First-principles data

We ran r2SCAN+rVV10 on the reaction Si-H + HBr → Si-Br + H2 of one molecule with one Si-H bond in hydrogenated amorphous silicon carbide (SiC:H) with 42% H (modelled as Si40C44H60) (at one 1.48 Å bond picked as typical, with the attacked Si bonded to 1 H and 3 C, and the leaving H to 1 Si, before the molecule comes) (remark: the glass is a bond-switching model) and found that its QTAIM charge of the attacked Si center is 2.75 e and its AIM charge on the departing hydrogen atom is -0.66 e. When the reaction Si-O + HCl → Si-Cl + H-O of one molecule with one Si-O bond in Si4O5N2 in non-crystalline form (unperturbed host, one bond chosen as typical (1.62 Å): attacked Si coordinated by 3 O and 1 N, leaving O by 2 Si, angle to the bond 124°) is calculated with r2SCAN+rVV10 (remark: a learned potential made the glass), the QTAIM charge of the attacked Si center is 3.23 e and the AIM charge on the departing oxygen atom is -1.63 e. When the reaction Si-N + HBr → Si-Br + H-N of one molecule with one Si-N bond in Si28B24N54C8H10 model of amorphous SiBCN with 8 at.% hydrogen (at one 1.69 Å bond picked as typical, with the attacked Si bonded to 3 N and 1 C, and the leaving N to 1 H and 2 Si at angles of 110° and 123° to the bond, before the molecule comes) is calculated with r2SCAN+rVV10 (remark: the glass is a bond-switching model), the QTAIM charge of the attacked Si center is 3.06 e and the AIM charge on the departing nitrogen atom is -2.05 e. We ran r2SCAN+rVV10 on the reaction Si-O + H2 → Si-H + H-O of one molecule with one Si-O bond in amorphous SiOₓ with x = 1.5 (modelled as Si44O66) (at one 1.6 Å bond picked as typical, with the attacked Si bonded to 4 O, and the leaving O to 2 Si at an angle of 156° to the bond, in the product) (remark: the glass is a bond-switching model; the attacked bond doesn't fully break) and found that its QTAIM charge of the attacked Si center is 3.15 e, its AIM charge on the departing oxygen atom is -1.54 e, its Bader charge of the molecule-derived attacking H is -0.66 e and its transferred-H Bader charge is 0.69 e.